compound, symmetry, system, theory, result
Ti2Co3Ni4Al5, P4mm, "Ir substituting for Co (site 2 of 3), 16.7% Ir", TASK, electronic density of states near the Fermi level (within about 0.4 eV) 0.581 states/eV per atom
(11-20) hexagonal ZrAuIn surface, P63mc, 4.6 Å thick film, HSE06, electronic density of states near the Fermi level (within about 0.2 eV) 0.684 states/eV per atom
tetragonal MgIn9Ga2, P4/mmm, "Tl_Ga, 1 in every 4 substituted", HSE06, electronic density of states near the Fermi level (within about 0.4 eV) 0.377 states/eV per atom
tetragonal Sr3Lu2O5Te, P4/mmm, -, r2SCAN, calculated band-gap energy 2.75 eV